At the DD-PBE0 on HSE06 geometries level, S on O's site in monoclinic ZrO2 (P21/c) (charge -1, spin 1/2, on the O site with 3 Zr at a mean 2.09 Å, about C1 symmetry, nucleus: Zr with 6 O at 2.15 to 2.29 Å and 1 S at 2.42 Å, with the most spin) (remark: hardly checked against measurements for such a metal; much of the isotropic part may be the PAW potential's error; the isotropic part is numerically unsure by about 3 MHz; the orbital term is left out, and may be large; the isotropic part lacks core polarization) shows a ⁹¹Zr Fermi contact term A_iso of 60.8 MHz. At the PBEsol on HSE06 geometries level, an O vacancy neighboring a La substitutional on Hf in hafnium zirconate (HfZrO4) (Pc, No. 7) (polar orthorhombic phase, Hf and Zr in alternate (001) planes, charge +2, spin 1/2, on the O site with 2 Hf and 1 Zr at a mean 2.11 Å, about C1 symmetry, nucleus: Zr with 7 O at 2.05 to 2.23 Å, 3.16 Å from the atom with the most spin) (remark: the defect's images may have set the spin's place; the isotropic part is numerically unsure by about 3 MHz; the isotropic part lacks core polarization) shows a ⁹¹Zr Fermi contact term A_iso of 3.32 MHz. According to DD-PBE0 on HSE06 geometries, an O vacancy neighboring a F substitutional on O in zircon (ZrSiO4) (charge 0, spin 1/2, about Cs symmetry, nucleus: Zr with 6 O at 2.11 to 2.27 Å and 1 F at 2.28 Å, 3.07 Å from the atom with the most spin) (remark: hardly checked against measurements for such a metal; this charge is never the stable one; much of the isotropic part may be the PAW potential's error; the isotropic part is numerically unsure by about 3 MHz; the orbital term is left out, and may be large; the isotropic part lacks core polarization) has a ⁹¹Zr Fermi contact term A_iso of -47.2 MHz.